Ag_1 on Ru(10-10) | r²SCAN+rVV10 (remark: this method missed its lab check on metal adatoms; the slab's magnetism may be an artefact) | adsorption energy from the free atom (negative if bound): -3.243 eV
a single Mn adatom on bare MgO(100) | r²SCAN+rVV10 (remark: this method missed its lab check on metal adatoms) | adsorption energy from the free atom (negative if bound): -0.977 eV
single W adatom on the Ta(110) surface whose outermost layer is one-quarter Zr | GGA-PBEsol (remark: the same calculation in r2SCAN+rVV10 missed its lab check on metal adatoms; the added element's arrangement is assumed) | adsorption energy from the free atom (negative if bound): -7.339 eV
Cr_1 on Ti(0001) | GGA-PBEsol (remark: the same calculation in r2SCAN+rVV10 missed its lab check on metal adatoms; the program warned about an electronic state) | adsorption energy from the free atom (negative if bound): -3.431 eV
Mg/c-TaN(100) (single adatom, clean distorted surface) | RPBE (remark: the same calculation in r2SCAN+rVV10 missed its lab check on metal adatoms; a soft, vacancy-free slab, unlike the real crystal) | adsorption energy from the free atom (negative if bound): -0.704 eV
single Pt atom adsorbed on clean WC(0001) with W as the outermost layer | r²SCAN+rVV10 (remark: this method missed its lab check on metal adatoms) | adsorption energy from the free atom (negative if bound): -6.700 eV
Sb_1 on Ag(100) | RPBE (remark: not checked against measurements) | adsorption energy from the free atom (negative if bound): -2.531 eV
single In adatom on uncoated RuAl(110) | rev-vdW-DF2 (remark: the same calculation in r2SCAN+rVV10 missed its lab check on metal adatoms) | adsorption energy from the free atom (negative if bound): -3.285 eV
single W adatom on monolayer h-BN under 1.5% of biaxial tension | r²SCAN+rVV10 (remark: this method missed its lab check on metal adatoms; functionals disagree on its spin) | adsorption energy from the free atom (negative if bound): -0.363 eV
a single Bi adatom on Al(100) | GGA-PBEsol (remark: the same calculation in r2SCAN+rVV10 missed its lab check on metal adatoms) | adsorption energy from the free atom (negative if bound): -3.668 eV
Bi adatom on single-layer 1T-SnS2 | rev-vdW-DF2 (remark: the same calculation in r2SCAN+rVV10 missed its lab check on metal adatoms) | adsorption energy from the free atom (negative if bound): -1.690 eV
a single Bi adatom on bare GaAs(110) | GGA-PBEsol (remark: the same calculation in r2SCAN+rVV10 missed its lab check on metal adatoms) | adsorption energy from the free atom (negative if bound): -2.130 eV
a single S adatom on bare wurtzite ZnO(10-10) | GGA-PBEsol (remark: not checked against measurements) | adsorption energy from the free atom (negative if bound): -2.701 eV
single Ti atom adsorbed on W(110) at a biaxial strain of −1.5% | GGA-PBEsol (remark: the same calculation in r2SCAN+rVV10 missed its lab check on metal adatoms) | adsorption energy from the free atom (negative if bound): -5.856 eV
single gold adatom on the chlorine-terminated (111) surface of silicon (one chlorine atom per top-layer atom) | r²SCAN+rVV10 (remark: this method missed its lab check on metal adatoms; the adatom is metastable, as it's lower once it enters or rearranges the surface; may depend on the cell and k-mesh) | adsorption energy from the free atom (negative if bound): -0.960 eV
single Sb adatom on uncoated ZrN(100) | r²SCAN+rVV10 (remark: not checked against measurements; the program warned about an electronic state) | adsorption energy from the free atom (negative if bound): -3.509 eV
Fe adatom on single-layer 1T-PtSe2 | rev-vdW-DF2 (remark: the same calculation in r2SCAN+rVV10 missed its lab check on metal adatoms) | adsorption energy from the free atom (negative if bound): -2.336 eV
a single Ag adatom on Au(111) | GGA-PBEsol (remark: the same calculation in r2SCAN+rVV10 missed its lab check on metal adatoms) | adsorption energy from the free atom (negative if bound): -2.466 eV
single Ta atom adsorbed on Ir(111) at a biaxial strain of −1.5% | r²SCAN+rVV10 (remark: this method missed its lab check on metal adatoms) | adsorption energy from the free atom (negative if bound): -8.130 eV
single Nb adatom on uncoated AlN(10-10) | rev-vdW-DF2 (remark: the same calculation in r2SCAN+rVV10 missed its lab check on metal adatoms; functionals disagree on its spin) | adsorption energy from the free atom (negative if bound): -4.178 eV
Al_1 on Rh(111) | r²SCAN+rVV10 (remark: this method missed its lab check on metal adatoms; the slab's magnetism may be an artefact) | adsorption energy from the free atom (negative if bound): -4.746 eV
single H adatom on uncoated NiAl(110) | RPBE (remark: not checked against measurements) | adsorption energy from the free atom (negative if bound): -2.455 eV
a single Ag adatom on Fe(100) | RPBE (remark: the same calculation in r2SCAN+rVV10 missed its lab check on metal adatoms) | adsorption energy from the free atom (negative if bound): -2.091 eV
Ti_1 on monolayer MoSe2 | HSE06+D3(BJ)//r²SCAN+rVV10 (remark: the same calculation in r2SCAN+rVV10 missed its lab check on metal adatoms) | adsorption energy from the free atom (negative if bound): -2.030 eV
a single Pb adatom on monolayer WSe2 | HSE06+D3(BJ)//r²SCAN+rVV10 (remark: the same calculation in r2SCAN+rVV10 missed its lab check on metal adatoms) | adsorption energy from the free atom (negative if bound): -1.172 eV
Ga/β-Si3N4(0001) (single adatom, clean surface) | HSE06+D3(BJ)//r²SCAN+rVV10 (remark: the same calculation in r2SCAN+rVV10 missed its lab check on metal adatoms; the adatom is metastable, as it's lower once it enters or rearranges the surface; the surface is metastable, as it has a lower form) | adsorption energy from the free atom (negative if bound): -3.194 eV
adsorbed Na monomer on the p(2×2) buckled-dimer phase of clean Ge(100) | GGA-PBEsol (remark: the same calculation in r2SCAN+rVV10 missed its lab check on metal adatoms; it lies within the top layers, so is no ordinary adatom) | adsorption energy from the free atom (negative if bound): -2.069 eV
a single Mg adatom on Pd(100) | r²SCAN+rVV10 (remark: this method missed its lab check on metal adatoms; the slab's magnetism may be an artefact) | adsorption energy from the free atom (negative if bound): -3.404 eV
a single Au adatom on Cu(100) under 3% of biaxial tension | r²SCAN+rVV10 (remark: this method missed its lab check on metal adatoms) | adsorption energy from the free atom (negative if bound): -3.845 eV
one Cu adatom on 0.25 ML S/Pt(111) | RPBE (remark: the same calculation in r2SCAN+rVV10 missed its lab check on metal adatoms; the added element's arrangement is assumed) | adsorption energy from the free atom (negative if bound): -2.178 eV
Ag/Co(0001) (single adatom, 3% biaxial tensile strain) | r²SCAN+rVV10 (remark: this method missed its lab check on metal adatoms) | adsorption energy from the free atom (negative if bound): -2.788 eV
a single Cr adatom on bare TaC(100) | rev-vdW-DF2 (remark: the same calculation in r2SCAN+rVV10 missed its lab check on metal adatoms) | adsorption energy from the free atom (negative if bound): -2.207 eV